Calculations on ReMo3S8 (Pmm2, orthorhombic) (biaxial ε∥ = -0.8%, (010) plane) with r²SCAN+D3(BJ) yield a unit cell dimension a of 3.138 Å, a b lattice parameter of 12.33 Å, a lattice parameter c of 5.457 Å, a mass density of 5.744 g/cm^3, a mean nearest-neighbour (NN) spacing of 2.387 Å and a shortest Re–neighbor distance in the first coordination shell of 2.361 Å. With DFT-r2SCAN, we obtain for TiMoCo6 (P-6m2) (-1.2% biaxial strain in the (0001) plane) a unit cell dimension a of 4.975 Å, a lattice parameter c of 4.084 Å, a mass density of 9.437 g/cm^3, a mean nearest-neighbour (NN) spacing of 2.416 Å, a shortest Mo–neighbor distance in the first coordination shell of 2.488 Å and a longest center-to-vertex distance in the Mo coordination polyhedron of 2.524 Å. Calculations on Mo2P3F3 (Cmmm) (at 1.5 GPa) with DFT-r2SCAN yield a unit cell dimension a of 8.577 Å, a b lattice parameter of 9.324 Å, a lattice parameter c of 3.992 Å, a mass density of 3.556 g/cm^3, a mean nearest-neighbour (NN) spacing of 2.123 Å and a shortest Mo–neighbor distance in the first coordination shell of 2.007 Å. Calculations on Mn4NaF13 (I-4, tetragonal) with PBE+U yield a unit cell dimension a of 9.495 Å and a lattice parameter c of 4.777 Å. With DFT-PBEsol, we obtain for Ti2WHfO8 (C222, orthorhombic) (biaxial ε∥ = +3%, (001) plane) a unit cell dimension a of 5.684 Å, a b lattice parameter of 10.03 Å, a lattice parameter c of 5.308 Å, a mass density of 6.428 g/cm^3, a mean nearest-neighbour (NN) spacing of 1.969 Å and a shortest Ti–neighbor distance in the first coordination shell of 1.961 Å. With DFT-PBEsol, we obtain for CaLaSn6 (P4/mmm) (-1% biaxial strain in the (110) plane) a unit cell dimension a of 4.708 Å, a lattice parameter c of 9.300 Å, a mass density of 7.180 g/cm^3, a mean nearest-neighbour (NN) spacing of 3.283 Å, a shortest Ca–neighbor distance in the first coordination shell of 3.277 Å and a longest center-to-vertex distance in the Ca coordination polyhedron of 3.357 Å. Calculations on GaAlN2 (R-3m) (at 6 GPa) with DFT-PBEsol yield a unit cell dimension a of 2.903 Å, a lattice parameter c of 14.22 Å, a mass density of 5.986 g/cm^3, a mean nearest-neighbour (NN) spacing of 2.039 Å, a shortest Ga–neighbor distance in the first coordination shell of 2.082 Å and a longest center-to-vertex distance in the Ga coordination polyhedron of 2.082 Å. Calculations on CaMnN2 (P63/mmc) (+1% biaxial strain in the (11-20) plane) with DFT-PBE yield a unit cell dimension a of 3.101 Å, a lattice parameter c of 10.73 Å, a mass density of 4.608 g/cm^3, a mean nearest-neighbour (NN) spacing of 2.151 Å, a shortest Mn–neighbor distance in the first coordination shell of 2.062 Å and a longest center-to-vertex distance in the Mn coordination polyhedron of 2.082 Å. With PBE+U, we obtain for Fe2CaSi2O8 (P-3c1, trigonal) a unit cell dimension a of 5.279 Å and a lattice parameter c of 15.18 Å. Calculations on AuSbS2 (P3m1, trigonal) (2 GPa) with DFT-PBEsol yield a unit cell dimension a of 4.416 Å, a lattice parameter c of 5.749 Å, a mass density of 6.548 g/cm^3, a mean nearest-neighbour (NN) spacing of 2.433 Å, a shortest S–neighbor distance in the first coordination shell of 2.433 Å and a longest center-to-vertex distance in the S coordination polyhedron of 2.601 Å. With PBE+U, we obtain for IrNiLi3O5 (P-1, triclinic) a unit cell dimension a of 5.132 Å, a b lattice parameter of 5.905 Å and a lattice parameter c of 6.683 Å. With PBE+D3(BJ), we obtain for Bi3SbSeTe5 (Pm, monoclinic) a unit cell dimension a of 7.473 Å, a b lattice parameter of 4.311 Å, a lattice parameter c of 10.31 Å, a mass density of 7.550 g/cm^3, a mean nearest-neighbour (NN) spacing of 3.012 Å and a β (conventional cell) of 104.0 degrees.